Calculated properties

Formula & Space group & Functional & Result & measured \\
\hline
CoPt & Pm$\bar{3}$m & DFT-PBE & density 15.36 g/cm³; mean distance to the nearest neighbour 2.613 Å; lattice constant a 3.017 Å; mean distance from the Pt site to its 8 nearest neighbours 2.613 Å & CoPt (P4/mmm): density 15.5 g/cm³ (permanent magnet grade) \\
HfSiGe$_2$O$_8$ & P$\bar{1}$ & DFT-PBE & density 6.625 g/cm³; mean distance to the nearest neighbour 1.865 Å; lattice constant a 4.525 Å; lattice constant b 5.374 Å; lattice constant c 5.374 Å; mean distance from the Hf site to its 6 nearest neighbours 2.059 Å & - \\